Bi2Te2S, sheet by GGA-PBE => ionization potential (IP) 5.47 eV